orthorhombic Co<sub>2</sub>PtNi<sub>3</sub> (space group No. 38), (010) face, 5.1 Å film; DFT-PBEsol; near-Fermi-level density of states (DOS, window half-width ≈ 0.2 eV): 1.493 states/eV per atom; spin polarisation in the vicinity of the Fermi level: -78.30 %; largest on-site spin moment: 2.007 μ_B
IrRhZn<sub>4</sub>Si<sub>2</sub>, slab cut parallel to the (11-20) plane, about 8 Å thick, with Pt for the outermost Ir; hybrid DFT (HSE06); near-Fermi-level density of states (DOS, window half-width ≈ 0.2 eV): 0.141 states/eV per atom